Within DFT (r2SCAN), S on Si's site with added H near the interface of pseudomorphic Si0.75Ge0.25 on Si(001) (distance from interface 1 into the Si: 3.4 Å) (remark: one site in one model; shallow levels aren't counted) is found to have a stable charge with the Fermi level at the VBM of Si0.75Ge0.25 of 1 e and a stable charge with the Fermi level at the CBM of Si0.75Ge0.25 of 0.00 e.
Within TASK, an ordinary Si-Si bond with an additional hydrogen atom close to the interface between SiO₂ and Si₀.₇₅Ge₀.₂₅(001) coherently strained to Si (within Si₀.₇₅Ge₀.₂₅, 1.6 Å from interface no. 1) (remark: one site in one model; shallow levels aren't counted; its depth differs with its charge) is found to have a stable charge with the Fermi level at the VBM of Si0.75Ge0.25 of 1 e and a stable charge with the Fermi level at the CBM of Si0.75Ge0.25 of -1 e.